DFT results

| formula | system | method | remark | initial-state chemical shift of the Ga 1s binding energy from its mean in the defect-free film [eV] | Ga 1s binding energy shift in the initial-state approximation, relative to the same atom without the defect [eV] |
|---|---|---|---|---|---|
| a-InGaZnO4 obtained at a quenching rate of 270 K ps⁻¹ | Ga atom (bonded to 5 O; 3.80 Å from the defect) at an O vacancy (charge +2; the missing O was bonded to 1 In and 2 Ga; nearest metals Ga at 2.1 Å, In at 2.2 Å, Ga at 2.4 Å, Zn at 3.0 Å and Ga at 3.0 Å) | r²SCAN | not checked against measurements; a learned potential made the glass; includes a lasting rearrangement of the glass; without the cell's charged background, about 0.2 eV higher per unit of positive charge; with the core hole its sign may differ | -0.06 | -0.02 |